Calculated properties

compound; symmetry; case; functional; remark; result
amorphous 2:3:1 indium-gallium-zinc oxide; -; O atom (neighbours Ga at 1.83 Å (which has 4 O), Ga at 1.92 Å (4 O), In at 2.36 Å (6 O), Zn at 2.42 Å (5 O)), defect-free, quenched sample 7, 1 eV broadening, energy scale calibrated to ZnO's measured peak; r2SCAN with a full core hole; "not checked against measurements; a learned potential made the glass"; "O K-edge XANES peak height (absolute cross section, peak 1 of 3) 1.23 Mb; absolute height of the 2nd of 3 peaks in the oxygen K-edge absorption spectrum 1.29 Mb; peak absorption cross section σ_peak at the oxygen K edge (3rd peak out of 3) 0.50 Mb"
shorted capacitor of wurtzite Al0.67Sc0.33N (0001) on Ti-ended TiN(111) and under W(110); -; 8 cation planes thick, ordered alloy with zigzag chains of the rarer cation, rock-salt TiN and bcc W strained to fit the film, abrupt single-domain model, polarized away from the top interface; PBEsol on r2SCAN+rVV10 geometries; "the same calculation in HSE06 missed its lab check; the bottom electrode is strained by up to 5.6%"; "φ_Bn at the interface where P points from the electrode into the film 0.81 eV; Φ_n (P pointing toward the interface) 1.51 eV; hole barrier height for polarization directed away from the interface 2.09 eV; hole barrier height for polarization directed toward the interface 1.39 eV"
Ir in place of one Co atom 3.0 Å below the Co/Si-terminated CoSi(100) surface; -; -; rev-vdW-DF2; -; "height of Ir relative to the top atomic plane of the clean surface -3.03 Å; Ir displacement from the ideal lattice site 0.03 Å; closest iridium–silicon contact distance 2.39 Å; closest iridium–cobalt contact distance 2.70 Å; net Bader charge of Ir -1.59 e; maximal displacement magnitude among host atoms 0.13 Å"
diamond cubic Si; Fd-3m; Au on Si's site next to interstitial Fe, charge 0, spin 3/2, about Cs symmetry, nucleus: Si with 4 Si at 2.34 to 2.35 Å, 4.74 Å from the atom with the most spin, mean of 2 alike; r2SCAN on HSE06 geometries; the isotropic part lacks core polarization; "²⁹Si isotropic hyperfine coupling constant -7.60 MHz; ²⁹Si anisotropic hyperfine parameter b (with A∥ = a + 2b) -1.34 MHz"
Rh(CH2CHCH2)(CO)2* + O* → Rh(CH2CHCH)(CO)2* + OH* on Rh(111) (7.9 O/nm² precoverage); -; 1.01 nm² cell; harmonic transition-state theory on rev-vdW-DF2; "this method missed its lab check on clean surfaces' barriers; the layer rearranges into a higher form than its reference, and a lower one may exist; the search may have missed a lower arrangement of the layer; may be too fast, as any rise to the separated fragments isn't counted"; "log10 k_fwd (s⁻¹ per site, unit coverages) at 200 °C -3.2; log10 k_fwd (s⁻¹ per site, unit coverages) at 300 °C -0.3; log10 k_fwd (s⁻¹ per site, unit coverages) at 400 °C 1.7"
polar orthorhombic Hf0.75Zr0.25O2 (space group 29) with cation-site Sc at 6.25% and compensating O vacancies on 1.56% of the O sublattice; -; stress-free, one quasi-random Hf23Zr7Sc2O63 cell, lowest unconstrained path found for polarization reversal in 32 formula units; DFT-r2SCAN; not checked against measurements; ferroelectric switching barrier 54.6 meV per formula unit
ordered Hf0.5Zr0.5O2; Pc; Al_Zr–Ti_Hf center, polar orthorhombic phase, Hf and Zr in alternate (001) planes, charge -1, atom: O with 1 Ti at 1.89 Å, 1 Zr at 2.06 Å and 1 Hf at 2.17 Å, 1.9 Å from the defect; r2SCAN ΔSCF; such values missed their lab check; "oxygen 1s core-electron binding energy minus its value at the same site in the defect-free lattice -0.72 eV; ΔE_B(O 1s) relative to the perfect-crystal O site average -0.51 eV; O 1s initial-state CLS vs. the equivalent site in defect-free bulk -0.49 eV; final-state contribution to the O 1s core-level shift relative to the same site in the perfect crystal -0.23 eV"
bare Ag(111); -; ordered monolayer of the phosphonic acid C2H7O3P (R-PO(OH)2 → RPO3H* + ½ H2, R = ethyl), 4.63 molecules per nm², 1 per cell; optB88-vdW on rev-vdW-DF2 geometries; "this kind of calculation missed its lab check; such changes were mostly too negative; noisy by about 0.05 eV"; change in work function after coating (Δφ) -0.80 eV
the reaction IrCl3* → IrCl2* + Cl* on Si-terminated IrSi(011) (axes b < a < c) precovered with 19.1 Ir per nm²; -; 1.57 nm² cell; harmonic transition-state theory on RPBE//rev-vdW-DF2; "the surface itself rearranges; an adsorbed state may be short-lived; it may split as it lands; may be too fast, as any rise to the separated fragments isn't counted"; "log10 of the forward rate constant in s⁻¹ at 200 °C 10.4; log10 of the forward rate constant in s⁻¹ at 300 °C 10.8; log10 of the forward rate constant in s⁻¹ at 400 °C 11.0"
aqueous conversion of [Cd(C5H7O2)(OH)(H2O)2] (distorted trigonal bipyramidal, singlet, ligand bound by 2 carbonyl O) to [Cd(C5H7O2)(OH)(H2O)] (tetrahedral, singlet, ligand bound by 2 carbonyl O); -; "balanced by liquid water; ligand, in any protonation state: acetylacetonate"; PBE0-D3(BJ)/SMD//B3LYP-D4 with no outer waters; not checked against measurements; standard Gibbs free energy change at 25 °C -4.5 kJ mol⁻¹
γ-InSe (R3m) with 3.12 % of the Se atoms substituted by As, i.e. 5.3×10²⁰ As per cm³; -; bulk layered crystal, periodic array of neutral dopants, site beside 3 In (in its layer's lower half, along z), at the undoped r2SCAN+rVV10 lattice, site symmetry 3m, no spin-orbit coupling; TASK on r2SCAN+rVV10 geometries; "not checked against measurements; another form is close in energy, and other methods may prefer it"; "distance of E_F below the VB edge 0.278 eV; E_C − E_F 1.668 eV"
reaction Co(iPr-amd)2(g) + 17/10 SiH4(g) → Co(s) + 17/10 SiH3N(C(CH3)(NCH(CH3)2))(CH(CH3)2)(g) + 1/4 CH3CH2CH3(g) + 3/5 HCN(g) + 21/20 CH4(g); -; iPr-amd: N,N'-diisopropylacetamidinate; ωB97M(2) with measured sublimation enthalpies; the same calculation in ωB97M-V missed its lab check; heat of reaction at 298 K (ΔH) -1.38 eV
a-Ga-Zn-O (cation ratio Ga:Zn = 1:5); -; "Zn atom (bonded to 4 O; 3.35 Å from the defect) at interstitial H (charge -1; as H on metal; nearest metals Zn at 1.6 Å, Ga at 1.7 Å, Ga at 3.1 Å, Zn at 3.2 Å and Zn at 3.4 Å)"; DFT-r2SCAN; "not checked against measurements; a learned potential made the glass; usually not the lowest form at this charge; without the cell's charged background, about 0.2 eV higher per unit of positive charge; with the core hole its sign may differ"; "initial-state chemical shift of the Zn 1s binding energy from its mean in the defect-free film 0.09 eV; initial-state Zn 1s core-level shift (CLS) from the same atom's binding energy in the pristine structure -0.15 eV"
polar orthorhombic HfO2 (space group 29) with cation-site Y at 6.25% and compensating O vacancies on 1.56% of the O sublattice; -; clamped to the polar phase's (111) plane at +3% biaxial strain, in its own lowest orientation, one quasi-random Hf30Y2O63 cell; r2SCAN+rVV10; -; "volume/cation 34.61 Å³; in-plane film stress, averaged over the two in-plane directions (tensile > 0) 8.4 GPa"
aluminium nitride; -; Ni_Al, charge -1, spin 1, about Cs symmetry, nucleus: Ni with 4 N at 2.01 to 2.03 Å, part of the defect and with the most spin; PBEsol on HSE06 geometries; not checked against measurements; ⁶¹Ni quadrupole coupling constant -37.0 MHz
gas-phase protonolysis CpRh(CO)2 + PH3 → Rh(PH2)(CO)2 + CpH; -; -; transition-state theory with Eckart tunneling on ωB97M-V//ωB97X-D3(BJ); this method missed its lab check on rates; "log10 of the per-collision reaction probability at 100 °C in the high-pressure limit -19.8; log10 of the per-collision reaction probability at 200 °C in the high-pressure limit -16.6; log10 of the per-collision reaction probability at 300 °C in the high-pressure limit -14.5; log10 of the per-collision reaction probability at 400 °C in the high-pressure limit -13.0"
SiO2(101) (α-cristobalite, 4.9 single silanols/nm²); -; "band of the O-H stretch of hydrogen-bonded OH bonded to Si (the higher in wavenumber of 2 such; one mode per cell) at the reacting site before the step In-O-H* + HfCl4 → In-O-HfCl3* + HCl (earlier: InMe3 binds at O-H and loses Me as CH4, then H2O replaces the grafted group's Me with OH, releasing CH4 (twice)), 1.6 nm² cell"; r2SCAN+rVV10; such values missed their lab check in r2SCAN+rVV10; "harm. freq. 3399 cm⁻¹; harmonic wavenumber after deuteration (H → D) 2482 cm⁻¹"
alpha-Al2O3; R-3c; C on Al's site next to La on Al's site, charge 0, spin 1/2, about C1 symmetry, nucleus: Al with 6 O at 1.83 to 1.98 Å, 2.67 Å from the atom with the most spin; PBEsol on HSE06 geometries; -; "e²qQ/h of ²⁷Al 1.26 MHz; N↑ − N↓ in the atom's Voronoi cell 0.010 electrons"
gaseous Si(O)H(OH); -; name: hydrido(hydroxo)oxosilicon; binary-encounter-Bethe (BEB) theory on G0W0 levels//ωB97X-D3(BJ); this method missed its lab check; peak electron-impact total ionization cross section (TICS) 6.78 Å²
Ti(OiPr)4 adsorbed on bare MgO(100); -; coverage 0.57 per nm², intact; r2SCAN+rVV10; -; "net atoms-in-molecules (Bader) charge on the adsorbate -0.50 e; adsorption-induced vacuum level shift -0.20 eV"
lithium metaniobate; R3c; mode I cleavage on (10-10), LiNbO3-type structure, a corrugated cut whose sides interlock by 0.24 Å, with O outermost on one side and Li and O on the other; DFT-r2SCAN; not checked against measurements; "maximum traction under rigid separation 36.4 GPa; critical opening δ_c at peak cohesive stress 0.55 Å"
gaseous SH(NMe2); -; name: (dimethylamido)hydridosulfur; G0W0@ωB97X-D3(BJ)//ωB97X-D3(BJ); -; "negative of the energy of occupied level 1 relative to vacuum, counted from the highest, degenerate levels grouped 9.4 eV; negative of the energy of occupied level 2 relative to vacuum, counted from the highest, degenerate levels grouped 9.5 eV; negative of the energy of occupied level 3 relative to vacuum, counted from the highest, degenerate levels grouped 12.3 eV; negative of the energy of occupied level 4 relative to vacuum, counted from the highest, degenerate levels grouped 13.5 eV; negative of the energy of occupied level 5 relative to vacuum, counted from the highest, degenerate levels grouped 14.3 eV; negative of the energy of occupied level 6 relative to vacuum, counted from the highest, degenerate levels grouped 15.8 eV"
the aqueous cleavage of the Ge-Si bond of Ge(SiH3)(OH)2-SiH3 (a cluster model of SiGe) by HF; -; 6 further explicit waters, etchant at 1 mol/L, associative path; ωB97M-V/C-PCM//B3LYP-D4; "this method missed its lab check; the change with temperature is unreliable; ωB97M-V's barriers for Ge and SiGe are far above those from measured etch rates"; log10 of the per-bond transition state theory rate in s⁻¹ at 80 °C in 1 M etchant -10.8
germanium; Fd-3m; Ge-site N impurity at the 30-degree Shockley partial dislocation, Burgers vector 1/6⟨112⟩, line along ⟨110⟩, glide plane (111), core structure: glide set, with its core atoms paired along the line, one defect per 16.1 Å of line; HSE06 on r2SCAN geometries; "not checked against measurements; an electronic state is unsure"; "lowest-formation-energy charge state in the dislocation core, E_F at midgap -1 e; equilibrium charge state q in the bulk for E_F = E_VBM + E_g/2 -1 e; ε(0/-1) − E_VBM,bulk at the core 0.24 eV; charge transition level ε(+1/0) in the bulk, relative to the VBM 0.34 eV; charge transition level ε(0/-1) in the bulk, relative to the VBM 0.36 eV"
a free-standing (111) film of 10 cation layers cut from polar orthorhombic (Pca21) HfO2; -; polar axis c, with 1 × (OH⁻ added on the positive face and H⁺ added on the negative face) per 45 Å² cell; r2SCAN+rVV10; not checked against measurements; "mean metal–ligand bond distance ⟨d⟩ in metal layer 7 numbered from the positive polar face 2.131 Å; mean metal–ligand bond distance ⟨d⟩ in metal layer 8 numbered from the positive polar face 2.131 Å; mean metal–ligand bond distance ⟨d⟩ in metal layer 9 numbered from the positive polar face 2.130 Å; mean metal–ligand bond distance ⟨d⟩ in metal layer 10 numbered from the positive polar face 2.109 Å"
reaction Al(CH3CH(CH2)CH3)2(dmap)* → Al(CH3CH(CH2)CH3)(dmap)* + CH3CH(CH2)CH3* on Al/Cu-terminated θ-CuAl2(101); -; dmap: 1-dimethylamino-2-propoxide; r2SCAN+rVV10//rev-vdW-DF2; the same calculation in rev-vdW-DF2 missed its lab check; "E_a from the adsorbed reactant 0.83 eV; saddle-point energy with respect to the gaseous reactant -1.07 eV"
O vacancy near the interface of amorphous SiO2 on monolayer MoS2; -; 5.5 Å into the amorphous SiO2 from interface 2, at a site bonded to 2 Si; HISS; "one site in one model; shallow levels aren't counted"; equilibrium defect charge for any Fermi-level position within the band gap of monolayer MoS2 0.00 e
bixbyite In2O3; Ia-3; Sn on In's site next to interstitial O, in its lowest form at each charge; DFT-r2SCAN; "the pair may not be bound; the supercell may bias an open shell's anisotropy; not checked against measurements"; "lowest diagonal component of the elastic dipole tensor in its principal axes, for charge state +2 and a Fermi level at the valence band edge (positive if it swells the crystal) 5.1 eV; intermediate principal value of the elastic dipole tensor (positive = expansive) for charge state +2, Fermi level at the VBM 9.0 eV; most positive principal value of the elastic dipole tensor for charge state +2, Fermi level pinned at the VBM (positive for an expansive defect) 14.2 eV"
4H-carborundum; -; Ta_Si, 4H polytype, charge -1, spin 1, on the quasi-cubic site of Si, about C3v symmetry, nucleus: Si with 4 C at 1.86 to 1.91 Å, 3.31 Å from the atom with the most spin, mean of 3 alike; DD-PBE0 on HSE06 geometries; -; N↑ − N↓ in the atom's Voronoi cell 0.020 electrons
low-density non-crystalline InGaZnO4 (mass density 4.75 g/cm³); -; "O atom (bonded to 3 In; 2.38 Å from the defect) at an O vacancy holding one H (charge -1; as H on metal; the missing O was bonded to 3 In; nearest metals In at 1.7 Å, In at 1.7 Å, In at 2.2 Å, Zn at 3.1 Å and Zn at 3.3 Å)"; LAK on r2SCAN geometries; "such values missed their lab check; a learned potential made the glass; it may ionize in a larger cell; metals trap two of the electrons, and in HSE06 such forms are almost never as stable as charge +1"; ¹⁷O quadrupole coupling constant (C_Q) 3.56 MHz
an O vacancy with added F near the interface of orthorhombic Hf0.5Zr0.5O2(100) on amorphous SiO2; -; 1.8 Å into the orthorhombic Hf0.5Zr0.5O2 from interface 1; DFT-r2SCAN; "one site in one model; not checked against measurements"; binding energy (positive if bound) relative to interstitial F 3.5 Å into the orthorhombic Hf0.5Zr0.5O2 (Fermi level at the CBM of orthorhombic Hf0.5Zr0.5O2) 0.80 eV
ordered Mg0.25Zn0.75Se; P-43m; Si_Se, an ordered alloy; DFT-HSE06; the host's gap may be too narrow; "(4+/2+) defect level above the top of the valence band 0.60 eV; (4+/2+) defect level below the bottom of the conduction band 2.04 eV; (2+/0) defect level above the top of the valence band 0.86 eV; (2+/0) defect level below the bottom of the conduction band 1.78 eV; acceptor ionization energy (0/-) 1.48 eV; (0/-) defect level below the bottom of the conduction band 1.16 eV"